Computed values

We ran PBEsol ΔSCF on r2SCAN+rVV10 geometries on an O atom (in CH2O; bonded to C, and to Si of the surface; accepting an H bond from O) of reacted HCHO (turned into C2H5O (with CH3 from the slab, on Si)) on α-cristobalite SiO2(101) with 2.4 OSiMe3 and 2.4 OH per nm² (coverage 0.61 per nm²) (remark: its lab check passed, but had no case like this; one of several forms of this termination; other products may be lower) and found that its core-level O 1s binding energy (from the vacuum level of the adsorbate-free surface, calibrated to one measured line) is 537.24 eV and its core-level O 1s binding-energy shift (relative to the substrate's own line) is 0.02 eV.

When TaNI3* decomposition to TaI3* + N* on the N termination of ε-TaN(10-11) is calculated with RPBE//rev-vdW-DF2 (remark: this method puts whole depositions too far uphill), the reaction energy (each species adsorbed separately) is 0.86 eV.

We ran PBEsol ΔSCF on r2SCAN+rVV10 geometries on a surface O atom (bonded to H and Al, and to Hf of the adsorbate; accepting an H bond from O; level with the adsorbate-free surface's top heavy atom) beside intact adsorbed HfCl4 on hydroxylated α-Al2O3(1-102), with 4.1 terminal OH and 4.1 bridging OH per nm² (coverage 0.82 per nm²) (remark: its lab check passed, but had no case like this; a bond of the surface opens) and found that its core-level O 1s binding energy (from the vacuum level of the adsorbate-free surface, calibrated to one measured line) is 536.82 eV and its core-level O 1s binding-energy shift (relative to the substrate's own line) is 0.96 eV.

When the gas-phase abstraction by atomic Cl from Co(tmeda)Cl2, giving Co(CH3N(CH2)CH2CH2N(CH3)CH3)Cl2 and HCl (tmeda: tetramethylethylenediamine) is calculated with ωB97X-D3(BJ) (remark: spin-contaminated), the Hirshfeld charge on the Co in the first product is 0.19 e.

We ran HSE06 on r2SCAN geometries on an In atom (neighbours O at 2.05, 2.08, 2.09 and 2.09 Å; nearest metal Zn at 3.15 Å; 4.49 Å from the defect) at an O vacancy with one H 3.6 Å away (charge 0; as H on metal; the missing O was bonded to 1 In, 1 Ga and 1 Zn; the metals nearest to the vacant site are In at 1.9 Å, In at 2.0 Å, In at 2.1 Å, In at 3.3 Å and In at 3.8 Å) in amorphous 2:1:2 indium-gallium-zinc oxide (remark: a learned potential made the glass; this form is never the stable one in HSE06) and found that its net s spin on the atom (in its PAW sphere) is 0.004 electrons, its net p spin on the atom (in its PAW sphere) is 0.002 electrons and its net d spin on the atom (in its PAW sphere) is 0.001 electrons.

When Si2Cl6 adsorbed on the Cl-precovered Si-terminated C54-TiSi2(111) surface (8.8 Cl/nm²) (slab cell with a surface area of 1.36 nm²) is calculated with rev-vdW-DF2 (remark: the surface itself rearranges; the layer rearranges into a lower form than its reference; the layer has a lower arrangement that the search missed; the search may have missed a lower arrangement of the layer; may include a further rebuilding of the surface), the net Bader charge on the adsorbate is 0.01 e, the work function change on adsorption is -0.08 eV and the highest harmonic wavenumber of the adsorbate is 591 cm-1.

We ran HSE on a scandium–vacancy defect pair (Sc_Si–Vac_C) in 4H-carborundum (global-minimum configuration found for each charge state) (remark: not checked against measurements) and found that its lowest principal value of the elastic dipole (positive if it expands the crystal) (charge 0) is -0.1 eV, its middle principal value of the elastic dipole (positive if it expands the crystal) (charge 0) is 7.9 eV and its highest principal value of the elastic dipole (positive if it expands the crystal) (charge 0) is 13.1 eV.

We ran harmonic transition-state theory on optB88-vdW//rev-vdW-DF2 on the elementary step CH3I* + * → CH3* + I* on Mo5Si3(110) with Si termination (remark: the same calculation in rev-vdW-DF2 missed its lab check on barriers) and found that its log10 of the forward rate constant in s⁻¹ (200 °C) is 6.5, its log10 of the forward rate constant in s⁻¹ (300 °C) is 7.6, its log10 of the forward rate constant in s⁻¹ (400 °C) is 8.4, its log10 of the backward rate constant in s⁻¹ (300 °C, per site at unit coverages) is -5.9 and its log10 of the reaction probability per collision from the gas (300 °C) is -0.6.

When a Ge dangling bond (backed by two Ge and one O) near the interface of GeO2 on Ge(001) (0.9 Å into the Ge from interface 1, total charge 0, reaction: Ge• + HF → Ge-F + H) is calculated with HSE (remark: one path at one site in one model; the path dips below its end; not checked against measurements), the reaction energy (final less initial state) is 1.51 eV.

We ran PBEsol on HSE06 geometries on Si on Ga's site with added H (charge +2; 1.8 Å into the amorphous InGa3Zn2O8 from the interface; nearest its centre are O at 0.9 Å, H at 1.7 Å and Si at 1.7 Å) in a stack of a-HfO2/a-InGa3Zn2O8 stack (remark: atoms' shifts narrowly missed their lab check; one small model of the interface; includes a wider rearrangement of the stack) and found that its initial-state In 3d binding-energy shift caused by the defect (one atom 2.9 Å from the defect's centre) is 0.46 eV, its initial-state O 1s binding-energy shift caused by the defect (one atom 3.0 Å from the defect's centre, the lower in value of 2 sorts there) is -0.12 eV, its initial-state O 1s binding-energy shift caused by the defect (one atom 3.0 Å from the defect's centre, the higher in value of 2 sorts there) is 0.42 eV, its initial-state O 1s binding-energy shift caused by the defect (one atom 3.4 Å from the defect's centre) is 0.43 eV, its initial-state Zn 2p binding-energy shift caused by the defect (one atom 3.7 Å from the defect's centre, the lower in value of 2 sorts there) is 0.50 eV and its initial-state Zn 2p binding-energy shift caused by the defect (one atom 3.7 Å from the defect's centre, the higher in value of 2 sorts there) is 0.57 eV.

When interstitial H near the interface of amorphous Al2O3 on SnO(001) (0.4 Å into the amorphous Al2O3 from interface 1, bonded to 1 O at charge +1, bonded to 1 Sn at charge -1, Fermi level at the VBM of SnO, against H2 molecules) is calculated with HISS (remark: one site in one model; not checked against measurements), the formation energy (charge +1) is -0.39 eV.

We ran HSE06 ΔSCF on r2SCAN geometries on a beryllium–vacancy defect pair (Be_Ga–Vac_O) in β-gallium sesquioxide in C2/m (charge +1, on the O site with 3 Ga at 1.84 to 1.94 Å and the Ga site with 4 O at 1.84 to 1.87 Å, atom: Ga with 5 O at 1.89 to 2.02 Å, 2.2 Å from the defect) (remark: such values missed their lab check, which had only other elements) and found that its core-level Ga 2p binding-energy shift (relative to the same site in the perfect crystal) is 0.90 eV and its core-level Ga 2p binding-energy shift (relative to the mean over Ga's sites in the perfect crystal) is 0.86 eV.